DFT results

According to r2SCAN, a neutral vacant nitrogen site in Hf3C2N (#164) (nitrogen-rich environment) has a formation energy E_f of 3.54 eV. At the r2SCAN+U level, a neutral vacant oxygen site in beta-BiFeO3 (oxygen-rich environment) shows a formation energy E_f of 3.58 eV. According to r2SCAN, a neutral vacant oxygen site in SnIrO4 (#65) (oxygen-rich environment) has a formation energy E_f of 3.61 eV. At the r2SCAN level, a neutral vacant copper site in stannite-type Cu2HgSnSe4 (copper-rich environment) shows a formation energy E_f of 0.46 eV. According to r2SCAN+rVV10, a neutral vacant copper site in sulvanite-type Cu3TaTe4 (copper-rich environment) has a formation energy E_f of 0.16 eV. At the r2SCANh level, a neutral vacant selenium site in ordered CuAlTe0.5Se1.5 (#5) (selenium-rich environment) shows a formation energy E_f of 3.61 eV. At the r2SCAN level, a neutral N vacancy in La2WN3 (Immm) (N-rich) shows a formation energy E_f of 2.63 eV. According to r2SCAN, a neutral vacant selenium site in Bi3AsSe3 (#11) (selenium-rich environment) has a formation energy E_f of 1.46 eV. At the r2SCAN+U level, a neutral vacant nickel site in Mg7NiO8 (#123) (nickel-rich environment) shows a formation energy E_f of 3.92 eV. According to r2SCAN, a neutral S vacancy in Zn3BeS4 (I-42m) (S-rich) has a formation energy E_f of 3.83 eV. At the HSE06 level, a neutral vacant oxygen site in warwickite MgGaO(BO3) (oxygen-rich environment) shows a formation energy E_f of 5.45 eV. At the r2SCAN+rVV10 level, a neutral vacant magnesium site in Mg3Ga2Se6 (#146) (magnesium-rich environment) shows a formation energy E_f of 4.12 eV. According to r2SCAN, a neutral vacant copper site in CuBeGaSe3 (#9) (copper-rich environment) has a formation energy E_f of 0.36 eV. At the r2SCAN level, a neutral C vacancy in Zr2TaC2 (C2/c) (C-rich) shows a formation energy E_f of 2.69 eV. According to r2SCAN+rVV10, a neutral vacant germanium site in Ag2HgGeTe4 (#82) (germanium-rich environment) has a formation energy E_f of 1.75 eV. According to r2SCAN+rVV10, a neutral vacant selenium site in Cu2CdSnTeSe3 (#8) (selenium-rich environment) has a formation energy E_f of 1.82 eV. According to r2SCAN, a neutral vacant oxygen site in RbNdW2O8 (#15) (oxygen-rich environment) has a formation energy E_f of 5.47 eV. At the r2SCAN+rVV10 level, a neutral Ag vacancy in Ag2InBS4 (I-4) (Ag-rich) shows a formation energy E_f of 0.71 eV. According to r2SCAN+rVV10, a neutral Ag vacancy in Ag2CdSiTe2Se2 (C2) (Ag-rich) has a formation energy E_f of 0.29 eV. At the r2SCAN level, a neutral vacant lanthanum site in La2Pt3Si (#25) (lanthanum-rich environment) shows a formation energy E_f of 4.59 eV. At the r2SCAN level, a neutral N vacancy in La3AuN (Pnma) (N-rich) shows a formation energy E_f of 3.54 eV. At the r2SCAN level, a neutral O vacancy in Cu2CoO3 (Pmmn) (O-rich) shows a formation energy E_f of 2.78 eV. At the r2SCAN level, a neutral In vacancy in TlIn5S6 (P21/m) (In-rich) shows a formation energy E_f of 2.48 eV. According to r2SCAN, a neutral vacant oxygen site in perovskite GdVO3 (oxygen-rich environment) has a formation energy E_f of 6.06 eV. According to r2SCAN+rVV10, a neutral vacant gallium site in defect chalcopyrite MgGa2Se4 (gallium-rich environment) has a formation energy E_f of 3.82 eV. At the r2SCAN level, a neutral vacant nitrogen site in LiMoN2 (#160) (nitrogen-rich environment) shows a formation energy E_f of -1.44 eV. At the r2SCAN+U level, a neutral vacant oxygen site in NiAu2GeO4 (#10) (oxygen-rich environment) shows a formation energy E_f of 2.97 eV. At the r2SCAN+rVV10 level, a neutral Cd vacancy in HgCd3Te4 (I-42m) (Cd-rich) shows a formation energy E_f of 2.42 eV. According to r2SCAN+rVV10, a neutral vacant sulfur site in Rb2Ge2S5 (#15) (sulfur-rich environment) has a formation energy E_f of 1.17 eV. At the r2SCAN level, a neutral vacant copper site in Cu2GeTeSe2 (#44) (copper-rich environment) shows a formation energy E_f of 0.26 eV. According to r2SCAN, a neutral vacant oxygen site in Cs2ZrGe3O9 (#176) (oxygen-rich environment) has a formation energy E_f of 3.72 eV. At the r2SCAN level, a neutral vacant vanadium site in LuVO4 (#63) (vanadium-rich environment) shows a formation energy E_f of 12.95 eV.